Task: estimate the HSE06 ΔSCF on r2SCAN+rVV10 geometries result for a surface Cu atom (bonded to O; 1.2 Å below the surface's top heavy atom; one of 4 alike) of bare Cu$_2$O (111) substrate (remark: its lab check passed, but had no case like this; another termination may be more stable; the surface is metastable, as it has a lower form; less sure for a transition metal in a compound).
Answer: Cu 2p3/2 binding energy shift relative to the substrate peak 0.29 eV